Simulation summary

| Formula | Symmetry | Functional | Result |
|---|---|---|---|
| trigonal Ga3As2Sb | P3m1, #156 | PET-OMAD-S (machine-learned potential) | isotropic shear modulus μ (Hill approximation) 34.01 GPa; Hill-averaged Young's modulus 84.94 GPa; C11 106.8 GPa; C12 32.96 GPa; C13 27.75 GPa; C33 116.9 GPa |
| hexagonal IrNaS2 | P6_3/mmc, #194 | DD-r2SCANH | computed band gap 1.8 eV |